Simulation summary

Mo2Ru7Co in P3m1 by PET-OMat-S (machine-learned potential) -> lowest optical-branch frequency at the BZ center (negative for an imaginary mode) 44.56 cm-1
MnGe2SeTe2 in I4/mmm, No. 139 by DFT (PBEsol) (remark: not the ground state) -> lowest optical-branch frequency at the BZ center (negative for an imaginary mode) -59.09 cm-1
InNi5 in P-62m, No. 189 by MACE-MPA-0 (machine-learned potential) -> lowest optical-branch frequency at the BZ center (negative for an imaginary mode) 122.0 cm-1
Ga3Al2N4As in Cm, No. 8 by SevenNet-0 (machine-learned potential) -> lowest optical-branch frequency at the BZ center (negative for an imaginary mode) 74.54 cm-1